An O atom (bonded to 1 In, 1 Ga and 2 Zn; 2.70 Å from the defect) at an O vacancy holding one H (charge +1; as H on metal; the missing O was bonded to 3 In and 1 Zn; nearest metals In at 2.0 Å, Zn at 2.3 Å, In at 2.4 Å, In at 2.5 Å and Zn at 2.8 Å) in amorphous In-Ga-Zn-O (In:Ga:Zn = 2:1:3) was studied in LAK on r²SCAN geometries (remark: such values missed their lab check; a learned potential made the glass), where its quadrupole coupling C_Q of ¹⁷O equals 1.91 MHz.